Calculated properties

## one additional S atom incorporated in an amorphous Ru50Ta50 matrix, in one cell, at the most stable site, with nearby atoms Ru 2.26, Ru 2.27, Ru 2.36, Ta 2.36, Ta 2.52, Ta 2.53, Ru 2.63 Å away
r2SCAN results
remark: a learned potential made the glass
ν_min of the three S modes (host fixed): 257 cm⁻¹
S vibrational frequency (host atoms fixed, middle of three modes): 378 cm⁻¹
highest of the three normal-mode frequencies of sulfur in a rigid host: 433 cm⁻¹